| Compound | Symmetry | Case | Theory | Remark | Result |
|---|---|---|---|---|---|
| Ag2SrSnCl6 (silver strontium tin chloride) | R3 | - | HSE06 | - | mean atomic volume 28.5 Å³ per atom |
| Mg-Rh compound MgRh5 | R32 | at 3 GPa | PET-OMAD-S (machine-learned potential) | - | mean atomic volume 13.6 Å³ per atom |
| AgLi2PS4 | I-42m | - | optB86b-vdW | - | mean atomic volume 19.8 Å³ per atom |
| W-Nb compound W5Nb3 | P-4m2 | - | HSE06 | doubtful | near-Fermi-level density of states (DOS, window half-width ≈ 0.2 eV) 0.725 states/eV per atom |
| Ti4ZnInO2 (titanium zinc indium oxide) | P-6m2 | +2.4% biaxial strain in the (10-10) plane, other dimensions held | r2SCAN+D3(BJ)-ATM+SOC | - | near-Fermi-level density of states (DOS, window half-width ≈ 0.2 eV) 0.696 states/eV per atom; E(ε) − E(0) 16.66 meV atom⁻¹; ⟨σ_∥⟩ (tension positive) 7.807 GPa |
| NbRuIrCo | Pmmm | +1.6% biaxial strain in the (001) plane | HSE03+SOC | - | near-Fermi-level density of states (DOS, window half-width ≈ 0.2 eV) 0.532 states/eV per atom; Fermi velocity averaged over the Fermi surface 5.220 10⁵ m/s; E(ε) − E(0) 11.06 meV atom⁻¹; ⟨σ_∥⟩ (tension positive) 7.831 GPa |
| Rb4ZnP2 (rubidium zinc phosphide) | R-3m | - | PBEsol | - | mean atomic volume 37.1 Å³ per atom |
| tetraarsenic pentasulfide | P21/m | - | HSE06+D3(BJ) | - | calculated direct gap E_g,dir 2.737 eV |